crystal; symmetry; system; theory; result
Ba3Ti2SnO9; Cmmm, #65; -; PBE; electron effective mass 2.43 m₀
Hf2Nb2CN3; Pm, #6; +1.5% equibiaxial strain in (001); PET-OMat-S (machine-learned potential); atomic volume 11.8 Å3/atom
Ni3Fe; R-3m, #166; -; PBE; "cell parameter a 2.501 angstrom; lattice constant c 24.59 angstrom; density ρ 8.671 g/cc; nearest-neighbor distance averaged over all atoms 2.501 angstrom"
CsLiZnF4; P4/mmm, #123; under an applied pressure of 6 GPa; HSE06@PBE; theoretical Eg (direct) 7.873 eV